DFT results

Compound, Symmetry, Theory, Result
Ba₅Pb₃, "I4/mcm, tetragonal", DFT (r2SCAN), Fermi-level DOS including spin-orbit effects 0.33 per eV per atom
Ca2Ni2Sn3, C2/m, DFT (r2SCAN), imaginary part of the interband dielectric function at 0.5 eV 41; imaginary part of the interband dielectric function at 0.75 eV 33; imaginary part of the interband dielectric function at 1 eV 23; imaginary part of the interband dielectric function at 1.25 eV 21; imaginary part of the interband dielectric function at 1.5 eV 22; imaginary part of the interband dielectric function at 2 eV 18
VMoTe₄, "Cm, monoclinic", r2SCAN+rVV10, average Bader volume of V 11.0 Å^3; average Bader volume of Mo 16.1 Å^3; average Bader volume of Te 30.6 Å^3
HfPtAl₂, "Cmcm, orthorhombic", DFT (r2SCAN), V/N 16.8 Å^3/atom
K₂Pt(CN)₄Cl₂, "P2₁/c, monoclinic", DFT (r2SCAN), electric field gradient Vzz at K 1.03 ×10²¹ V/m²; EFG asymmetry parameter η at the K site 0.14; K NQCC (absolute value) 1.50 MHz; highest nuclear quadrupole resonance frequency of potassium 0.752 MHz; electric field gradient Vzz at Cl 32.1 ×10²¹ V/m²; EFG asymmetry parameter η at the Cl site 0.03
Ba₂Pt₄Zn₃Ga, "P4̄m2, tetragonal", DFT (r2SCAN), ρλ along the worst axis 40.2 ×10⁻¹⁶ Ω m²
Ba5Sr7, C2/m, DFT (r2SCAN), elastic tensor component C44 2.1 GPa; elastic tensor component C55 10.8 GPa; elastic tensor component C66 10.6 GPa; elastic tensor component C15 0.1 GPa; elastic tensor component C25 0.1 GPa; elastic tensor component C35 -0.1 GPa
SrNiRhAs₂, "I4̄m2, tetragonal", DFT (r2SCAN), imaginary part of the interband dielectric function at 3 eV 8.1; imaginary part of the interband dielectric function at 5 eV 6.6